First-principles data

crystal	case	method	remark	0 K thermochemical threshold energy [eV]
gas-phase ion-pair formation e⁻ + ZnEt(OMe) → ZnEt⁺ + OCH3⁻ + e⁻	-	PBE0-D3(BJ)//ωB97X-D3(BJ)	not checked against measurements	9.04
gas-phase dissociative electron attachment e⁻ + TiCpH2 → TiH2⁻ + Cp	-	CCSD(T)//ωB97X-D3(BJ)	not checked against measurements; a ground state's spin is unsure	3.84
gas-phase dissociative electron attachment e⁻ + SH(NEtMe) → SH⁻ + NEtMe	-	r2SCAN-D4//ωB97X-D3(BJ)	not checked against measurements	0.04
dissociative electron capture by SnH₂(OH) in the gas phase giving SnH₂ + OH⁻	-	r2SCAN-D4//ωB97X-D3(BJ)	not checked against measurements	1.24
ionizing electron collision that splits a free ZnCl molecule to give Cl + Zn⁺ + 2e	-	CCSD(T)//ωB97X-D3(BJ)	not checked against measurements	11.49
gas-phase dissociative electron attachment e⁻ + ZrCpMe3 → ZrMe3 + Cp⁻	-	PBE0-D3(BJ)//ωB97X-D3(BJ)	not checked against measurements	2.60
NH₂⁻ + Sc DEA channel of gaseous Sc(NH₂)	-	PBE0-D3(BJ)//ωB97X-D3(BJ)	not checked against measurements	3.09
dissociative attachment process e + AlCl(NCO) → Cl⁻ + Al(NCO) in the gas phase	-	B2GP-PLYP-D3(BJ)//ωB97X-D3(BJ)	not checked against measurements	-0.45
gas-phase dipolar dissociation e⁻ + W(N₂) → N₂⁺ + W⁻ + e⁻	-	ωB97M-V//ωB97X-D3(BJ)	not checked against measurements; unsure, as CCSD(T) disagrees; includes a large, rough spin-orbit shift; a ground state's spin is unsure	15.63
the gas-phase ion-pair formation e⁻ + ZrCl3(NH2) → ZrCl2(NH2)⁺ + Cl⁻ + e⁻	-	ωB97M-V//ωB97X-D3(BJ)	not checked against measurements	8.51
gas-phase dissociative electron attachment e⁻ + Y(iPr-fmd) → Y + iPr-fmd⁻	iPr-fmd: N,N'-diisopropylformamidinato	ωB97M-V//ωB97X-D3(BJ)	not checked against measurements; an atom's spin-orbit lowering may be too small	2.61
the gas-phase ion-pair formation e⁻ + AsCl2(NEt2) → AsCl2⁻ + NEt2⁺ (rearranged) + e⁻	-	PBE0-D3(BJ)//ωB97X-D3(BJ)	not checked against measurements; a ground state's spin is unsure	5.94